| compound | case | method | remark | result |
|---|---|---|---|---|
| surface reaction CH$_3$C(C)C(CH$_2$)CH$_3$_ads → CH$_3$C(C)C(CH)CH$_3$_ads + H_ads on single-crystal Ru(0001) | - | rev-vdW-DF2 | this method missed its lab check | activation energy (E$_a$) relative to the adsorbed reactant state 0.18 eV |
| reaction Ti(N(CH3)2)2(NH3)Cl2* → Ti(N(CH3)2)2Cl2* + NH3* on N/Ti-terminated TiN(100) | - | optB88-vdW//rev-vdW-DF2 | the same calculation in rev-vdW-DF2 missed its lab check | activation energy (E$_a$) relative to the adsorbed reactant state 1.23 eV |
| Br atom transfer from adsorbed NbBr$_3$ to the Si-terminated NbSi$_2$(10$\bar{1}$2) surface, leaving NbBr$_2$* | - | optB88-vdW//rev-vdW-DF2 | the same calculation in rev-vdW-DF2 missed its lab check; the surface itself rearranges | activation energy (E$_a$) relative to the adsorbed reactant state 0.38 eV |
| the reaction cyclo[C(CCH)CHCHCHCHCH]* → cyclo[C(CCH)CCHCHCHCH]* + H* on Mo(110) | - | r²SCAN+rVV10//rev-vdW-DF2 | the same calculation in rev-vdW-DF2 missed its lab check | activation energy (E$_a$) relative to the adsorbed reactant state 1.07 eV; transition-state energy referenced to the vapour-phase reactant -5.05 eV |
| F atom transfer from adsorbed SiH$_2$F to the Si-terminated NiSi$_2$(111) surface, leaving SiH$_2$* | - | r²SCAN+rVV10//rev-vdW-DF2 | the same calculation in rev-vdW-DF2 missed its lab check | activation energy (E$_a$) relative to the adsorbed reactant state 0.87 eV |
| reaction Al(acac)(CH3)* → Al(acac)* + CH3* on Rh(111) | acac: acetylacetonate | RPBE//rev-vdW-DF2 | - | activation energy (E$_a$) relative to the adsorbed reactant state 0.70 eV |
| dissociation step Mo(HCl)N(ad) → MoN(ad) + HCl(ad) on β-Mo$_2$N(001) with mixed Mo/N termination | - | rev-vdW-DF2 | this method missed its lab check | activation energy (E$_a$) relative to the adsorbed reactant state 0.35 eV |
| the reaction C2* → 2 C* on Si-terminated PtSi(011) (axes b < a < c) | - | RPBE//rev-vdW-DF2 | the surface itself rearranges | activation energy (E$_a$) relative to the adsorbed reactant state 2.82 eV |
| surface reaction SiH$_2$F_ads → SiHF_ads + H_ads on single-crystal W(110) | - | RPBE//rev-vdW-DF2 | - | activation energy (E$_a$) relative to the adsorbed reactant state 0.03 eV |
| CH$_2$C(CH$_2$)N* → CH$_2$CN* + CH$_2$* on Ni/Si-terminated NiSi(111) with 13.0 Si/nm² preadsorbed | 1.16 nm² cell | r²SCAN+rVV10//rev-vdW-DF2 | the same calculation in rev-vdW-DF2 missed its lab check on clean surfaces' barriers; the surface itself rearranges | activation energy (E$_a$) relative to the adsorbed reactant state 2.71 eV; reverse activation barrier from the separately adsorbed products 2.63 eV; TS energy shift, covered minus clean surface, gas-referenced 1.28 eV |
| reaction cyclo[CCCHCHCH]* → CCHCHCHC* on Al-terminated γ-TiAl(110) | - | RPBE//rev-vdW-DF2 | - | activation energy (E$_a$) relative to the adsorbed reactant state 0.28 eV |
| surface reaction AlI$_2$_ads → AlI_ads + I_ads on single-crystal Cu(111) | - | r²SCAN+rVV10//rev-vdW-DF2 | the same calculation in rev-vdW-DF2 missed its lab check; the saddle has no imaginary mode on a rigid slab; the top lies below the separated reactants or products | activation energy (E$_a$) relative to the adsorbed reactant state -0.02 eV |
| AlCl₃(a) → AlCl₂(a) + Cl(a) on the Al-terminated (110) face of Al₃Ta | - | r²SCAN+rVV10//rev-vdW-DF2 | the same calculation in rev-vdW-DF2 missed its lab check | activation energy (E$_a$) relative to the adsorbed reactant state 0.63 eV; transition-state energy referenced to the vapour-phase reactant -1.81 eV |
| the reaction Al(CH3CH(CH2)CH3)2I* → Al(CH3CH(CH2)CH3)2* + I* on Al-terminated θ-CuAl2(001) | - | RPBE//rev-vdW-DF2 | - | activation energy (E$_a$) relative to the adsorbed reactant state 0.06 eV; transition-state energy referenced to the vapour-phase reactant -0.18 eV |
| the reaction chain-C6* → 2 CCC* on Al-terminated Al3Ti(110) | chain-C6: a chain of bare carbon atoms | rev-vdW-DF2 | this method missed its lab check; the surface itself rearranges | activation energy (E$_a$) relative to the adsorbed reactant state 0.27 eV |
| CNH(ads) → CN(ads) + H(ads) on CoAl(110) with mixed Al/Co termination | - | optB88-vdW//rev-vdW-DF2 | the same calculation in rev-vdW-DF2 missed its lab check | activation energy (E$_a$) relative to the adsorbed reactant state 0.63 eV |